DFT (r2SCAN) predicts that Zn₁₀Mg₅Ca₃ (Cc, No. 9) has a ρ_calc of 4.34 g/cm3, a signed distance to the hull of all other phases (positive above) of 10 meV per atom, a cohesion energy of 1.86 eV atom⁻¹ and a total DOS at the Fermi energy of 0.31 per eV per atom.
DFT (r2SCAN) predicts that Cs₂GeO₃ (C2/m, No. 12) has a ρ_calc of 4.80 g/cm3, a signed distance to the hull of all other phases (positive above) of -14 meV per atom and a cohesion energy of 4.18 eV atom⁻¹.
r²SCAN+rVV10 gives CaLi₂Si₄S₄ (P3̄m1, No. 164) a ρ_calc of 2.19 g/cm3, a signed distance to the hull of all other phases (positive above) of 95 meV per atom and a cohesion energy of 4.38 eV atom⁻¹.
DFT (r2SCAN) gives Lu₂O₃ (Ia3̄, No. 206) a ρ_calc of 9.41 g/cm3, a signed distance to the hull of all other phases (positive above) of -599 meV per atom and a cohesion energy of 7.24 eV atom⁻¹. In experiments on it, the density is 9.41 g/cm³.
r²SCAN+rVV10 predicts that ScSb (F4̄3m, No. 216) has a ρ_calc of 3.92 g/cm3, a signed distance to the hull of all other phases (positive above) of 535 meV per atom and a cohesion energy of 4.08 eV atom⁻¹. Measurements on ScSb (Fm-3m) find a cohesive energy of 774 kJ/mol (heats of formation).
r²SCAN+rVV10 predicts that GeTeS2 (Pbcm) has a ρ_calc of 3.76 g/cm3, a signed distance to the hull of all other phases (positive above) of 86 meV per atom, a cohesion energy of 3.39 eV atom⁻¹ and a total DOS at the Fermi energy of 0.14 per eV per atom.
r²SCAN+rVV10 gives PdO₂ (Pa3̄, No. 205) a ρ_calc of 7.93 g/cm3, a signed distance to the hull of all other phases (positive above) of 56 meV per atom and a cohesion energy of 3.83 eV atom⁻¹. Experiment gives PdO2 (rutile, P42/mnm) a density of 7.44 g/cm³ (powder, pycnometric).
DFT (r2SCAN) predicts that chalcopyrite GaAgS₂ has a ρ_calc of 4.66 g/cm3, a signed distance to the hull of all other phases (positive above) of -71 meV per atom and a cohesion energy of 3.54 eV atom⁻¹. Experimentally, it has a density of 4.72 g/cm³ (chalcopyrite, X-ray).